DFT results

amorphous SiO₂ with 4.1 OH/nm², reaction Ru(dmbd)(CO)3 → Ru(dmbd)(CO)2* + CO (Ru(dmbd)(CO)3 = tricarbonyl(2,3-dimethylbutadiene)ruthenium) at a full inhibitor layer of butylphosphonic acid (bound by BuPO3H2 + OH* → PC4H10O3* + H2O; 3.4 per nm²), less one molecule per cell,, at a gas pressure of 10 Pa, in a 1.45 nm² simulation cell; transition-state theory on optB88-vdW//r²SCAN+rVV10 (remark: not checked against measurements; from a constrained structure, not a true saddle; one patch of a glass that a learned potential made; the constraint may raise the top; the slab has a lower form; the true top may be higher; with estimated vibrations); log10(k/s⁻¹) from the adsorbed state at 250 °C: -14.5
amorphous Si₃N₄ film surface with NH₂ and NH site densities of 4.3 and 4.3 nm⁻², respectively, reaction N-H* + HfCp(NMe2)3 → N-Hf(C5H5)(NMe2)2* + HNMe2 (HfCp(NMe2)3 = (cyclopentadienyl)tris(dimethylamido)hafnium) at a full inhibitor layer of butyltrihydroxysilane (bound by Si(nBu)(OH)3 + NH2* → SiC4H11O3* + NH3; 3.4 per nm²), at a gas pressure of 10 Pa, in a 1.16 nm² simulation cell; transition-state theory on ωB97M-V//r²SCAN+rVV10 (remark: not checked against measurements; from a constrained structure, not a true saddle; its edge-sharing tetrahedra may be unusually reactive; one patch of a glass that a learned potential made; the slab has a lower form; with estimated vibrations); log10(k/s⁻¹) from the adsorbed state at 250 °C: -54.1